DFT results

We ran RPBE on r²SCAN geometries on Bi migration by the interstitial mechanism in WN (Pm-3m) (remark: not checked against measurements) and found that its energy cost of the true interstitial over the most stable form, where it replaces a host atom on its site is 2.09 eV.
We ran DFT (r2SCAN) on diffusion of interstitial Nb in TiSi (Pnma, no. 62) (axes b < c < a) (remark: not checked against measurements) and found that its energy cost of the true interstitial over the most stable form, where it replaces a host atom on its site is 0.78 eV.